Simulation summary

NbTaSr2O6 in Fm-3m / SevenNet-l3i5 (machine-learned potential) / G_VRH: 65.58 GPa / modulus of elasticity (Hill average): 174.3 GPa / elastic modulus C11: 332.8 GPa / elastic modulus C12: 88.77 GPa / elastic modulus C44: 42.12 GPa / maximum zone-centre vibrational frequency of the computational cell: 705.6 cm⁻¹
PtTi2Cu8 in C2/m / EAM (force field) / G_VRH: 28.73 GPa / modulus of elasticity (Hill average): 78.74 GPa / maximum zone-centre vibrational frequency of the computational cell: 316.1 cm⁻¹ / energy of mixing ΔE_mix (reference states: Cu8Ti3 and Cu8Pt3, both in space group C2/m): 15.90 meV/atom / Poisson's ratio (Voigt–Reuss–Hill average): 0.370 / speed of sound (longitudinal, polycrystalline): 3.841 km s⁻¹